| Formula | Case | Theory | Remark | Result |
|---|---|---|---|---|
| reaction Ti(CH3CH(CH3)O)* + H* → Ti* + CH3CH(CH3)OH* on Si-terminated C54-TiSi2(111) | - | harmonic transition-state theory on rev-vdW-DF2 | this method missed its lab check on barriers; the saddle is only one stage's, and another may be higher; DFT didn't follow the whole path | lg(k_f/s⁻¹) at 200 °C, site-normalised, unit coverages -8.2; lg(k_f/s⁻¹) at 300 °C, site-normalised, unit coverages -4.5; lg(k_f/s⁻¹) at 400 °C, site-normalised, unit coverages -1.9; log10 of the reverse rate constant in s⁻¹ at 300 °C, per site at unit coverages 11.7 |
| surface reaction Ti(CH₃CH(CH₂)CH₃)F₃(ads) → Ti(CH₃C(CH₂)CH₃)F₃(ads) + H(ads) on Al-terminated Al₃Ti(110) | - | harmonic transition-state theory on rev-vdW-DF2 | this method missed its lab check on barriers; the barrier may be too low, as DFT didn't follow the whole path | log10 of the rate constant of the forward reaction in s⁻¹ at 200 °C 8.3; log10 of the rate constant of the forward reaction in s⁻¹ at 300 °C 9.1; log10 of the rate constant of the forward reaction in s⁻¹ at 400 °C 9.7; log10 of the reverse rate constant in s⁻¹ at 300 °C, per site at unit coverages 12.7 |
| dissociation of adsorbed BH₂ into adsorbed BH and H on Mo(111) | - | harmonic transition-state theory on rev-vdW-DF2 | this method missed its lab check on barriers | log10 of the rate constant of the forward reaction in s⁻¹ at 200 °C 8.8; log10 of the rate constant of the forward reaction in s⁻¹ at 300 °C 9.6; log10 of the rate constant of the forward reaction in s⁻¹ at 400 °C 10.2; log10 of the reverse rate constant in s⁻¹ at 300 °C, per site at unit coverages 9.0 |
| the reaction Ir(C2H5)(CO)3* + H* → Ir(CO)3* + C2H6* on Ir(111) | - | harmonic transition-state theory on optB88-vdW//rev-vdW-DF2 | the same calculation in rev-vdW-DF2 missed its lab check on barriers; a ligand is bound by another atom than usual; the barrier may be far too high, as the path may not begin at the reactant's lowest pose; only an estimate, as no saddle converged | lg(k_f/s⁻¹) at 200 °C, site-normalised, unit coverages 1.9; lg(k_f/s⁻¹) at 300 °C, site-normalised, unit coverages 4.0; lg(k_f/s⁻¹) at 400 °C, site-normalised, unit coverages 5.4 |
| bond scission step SiIN(C(CH₃)(NCH₃))(CH₃)* → SiN(C(CH₃)(NCH₃))(CH₃)* + I* on the Si termination of NiSi₂(111) | - | harmonic transition-state theory on RPBE//rev-vdW-DF2 | - | log10 of the rate constant of the forward reaction in s⁻¹ at 200 °C 10.4; log10 of the rate constant of the forward reaction in s⁻¹ at 300 °C 10.7; log10 of the rate constant of the forward reaction in s⁻¹ at 400 °C 11.0; log10 of the reverse rate constant in s⁻¹ at 300 °C, per site at unit coverages 8.0 |
| *CH₃CH(CH₃)NH₂ → *CH₃CH(CH₃)NH + *H on theta-CuAl₂(001) (Al-terminated) | - | harmonic transition-state theory on optB88-vdW//rev-vdW-DF2 | the same calculation in rev-vdW-DF2 missed its lab check on barriers | log10 of the rate constant of the forward reaction in s⁻¹ at 200 °C 6.0; log10 of the rate constant of the forward reaction in s⁻¹ at 300 °C 7.3; log10 of the rate constant of the forward reaction in s⁻¹ at 400 °C 8.2; log10 of the reverse rate constant in s⁻¹ at 300 °C, per site at unit coverages 2.0; log10 of the probability of reaction per surface impingement from the gas at 300 °C -0.2 |
| Langmuir–Hinshelwood step cyclo[CH(O)CHCHCHCH](a) + O(a) → cyclo[CCH(O)CHCHCH](a) + OH(a) over Ru(101̄5) | - | harmonic transition-state theory on r2SCAN+rVV10//rev-vdW-DF2 | the same calculation in rev-vdW-DF2 missed its lab check on barriers | lg(k_f/s⁻¹) at 200 °C, site-normalised, unit coverages -1.9; lg(k_f/s⁻¹) at 300 °C, site-normalised, unit coverages 0.7; lg(k_f/s⁻¹) at 400 °C, site-normalised, unit coverages 2.6; log10 of the reverse rate constant in s⁻¹ at 300 °C, per site at unit coverages 1.8 |
| dissociation of adsorbed Mo(NH)(OH) into adsorbed Mo(OH)N and H on Mo/N-terminated β-Mo₂N(001) | - | harmonic transition-state theory on r2SCAN+rVV10//rev-vdW-DF2 | the same calculation in rev-vdW-DF2 missed its lab check on barriers | log10 of the rate constant of the forward reaction in s⁻¹ at 200 °C 1.0; log10 of the rate constant of the forward reaction in s⁻¹ at 300 °C 3.2; log10 of the rate constant of the forward reaction in s⁻¹ at 400 °C 4.7; log10 of the reverse rate constant in s⁻¹ at 300 °C, per site at unit coverages 3.4 |
| reaction Ta((CH3)3CN)(NH)* → Ta((CH3)3CN)N* + H* on N-terminated ε-TaN(10-11) | - | harmonic transition-state theory on RPBE//rev-vdW-DF2 | - | log10 of the rate constant of the forward reaction in s⁻¹ at 200 °C 3.1; log10 of the rate constant of the forward reaction in s⁻¹ at 300 °C 4.7; log10 of the rate constant of the forward reaction in s⁻¹ at 400 °C 5.9; log10 of the reverse rate constant in s⁻¹ at 300 °C, per site at unit coverages -0.3 |
| reaction cyclo[CCCHCHCH]* → CHCHCHCC* on Ni/Si-terminated NiSi(111) precovered with 13.0 Si per nm² | 1.16 nm² cell | harmonic transition-state theory on RPBE//rev-vdW-DF2 | the surface itself rearranges | log10 of the rate constant of the forward reaction in s⁻¹ at 200 °C -9.8; log10 of the rate constant of the forward reaction in s⁻¹ at 300 °C -5.8; log10 of the rate constant of the forward reaction in s⁻¹ at 400 °C -3.0; log10 of the reverse rate coefficient in s⁻¹ at 300 °C 4.1 |
| CH₃CH₂CH₂CH* → CH₃CH₂CH₂C* + H* on N/Ti-terminated TiN(100) | - | harmonic transition-state theory on optB88-vdW//rev-vdW-DF2 | the same calculation in rev-vdW-DF2 missed its lab check on barriers | log10 of the rate constant of the forward reaction in s⁻¹ at 200 °C 1.6; log10 of the rate constant of the forward reaction in s⁻¹ at 300 °C 3.6; log10 of the rate constant of the forward reaction in s⁻¹ at 400 °C 5.0; log10 of the reverse rate constant in s⁻¹ at 300 °C, per site at unit coverages 8.7 |
| CN* ⟶ C* + N* on NbSi₂(101̄2) with Si termination | - | harmonic transition-state theory on RPBE//rev-vdW-DF2 | the surface itself rearranges; a much lower path may exist | log10 of the rate constant of the forward reaction in s⁻¹ at 200 °C -3.3; log10 of the rate constant of the forward reaction in s⁻¹ at 300 °C -0.5; log10 of the rate constant of the forward reaction in s⁻¹ at 400 °C 1.6; log10 of the reverse rate constant in s⁻¹ at 300 °C, per site at unit coverages -3.0 |
| the reaction Co(Me-amd)* + H* → Co* + HMe-amd* on Al/Co-terminated CoAl(110) | HMe-amd: N,N'-dimethylacetamidine, Me-amd: N,N'-dimethylacetamidinate | harmonic transition-state theory on RPBE//rev-vdW-DF2 | may include the slab's own magnetism; the program warned about an electronic state | lg(k_f/s⁻¹) at 200 °C, site-normalised, unit coverages -0.1; lg(k_f/s⁻¹) at 300 °C, site-normalised, unit coverages 2.3; lg(k_f/s⁻¹) at 400 °C, site-normalised, unit coverages 4.0; log10 of the reverse rate constant in s⁻¹ at 300 °C, per site at unit coverages 8.2 |
| O–Si bond scission of SiO* to O* + Si* over the Al termination of RuAl(100) | - | harmonic transition-state theory on r2SCAN+rVV10//rev-vdW-DF2 | the same calculation in rev-vdW-DF2 missed its lab check on barriers | log10 of the rate constant of the forward reaction in s⁻¹ at 200 °C 1.3; log10 of the rate constant of the forward reaction in s⁻¹ at 300 °C 3.3; log10 of the rate constant of the forward reaction in s⁻¹ at 400 °C 4.8; log10 of the reverse rate constant in s⁻¹ at 300 °C, per site at unit coverages 4.5; log10 of the probability of reaction per surface impingement from the gas at 300 °C 0.0 |
| splitting of chemisorbed SiHF into adsorbed SiF and a hydrogen adatom on Si-terminated MoSi₂(112) with the tetragonal structure | - | harmonic transition-state theory on optB88-vdW//rev-vdW-DF2 | the same calculation in rev-vdW-DF2 missed its lab check on barriers; the surface itself rearranges | log10 of the rate constant of the forward reaction in s⁻¹ at 200 °C 5.1; log10 of the rate constant of the forward reaction in s⁻¹ at 300 °C 6.3; log10 of the rate constant of the forward reaction in s⁻¹ at 400 °C 7.3; log10 of the reverse rate constant in s⁻¹ at 300 °C, per site at unit coverages 6.0 |
| reaction W(N(CH3)2)* → W(CH3NCH2)* + H* on W(110) | - | harmonic transition-state theory on optB88-vdW//rev-vdW-DF2 | the same calculation in rev-vdW-DF2 missed its lab check on barriers | log10 of the rate constant of the forward reaction in s⁻¹ at 200 °C 7.0; log10 of the rate constant of the forward reaction in s⁻¹ at 300 °C 8.1; log10 of the rate constant of the forward reaction in s⁻¹ at 400 °C 8.9; log10 of the reverse rate constant in s⁻¹ at 300 °C, per site at unit coverages 2.2 |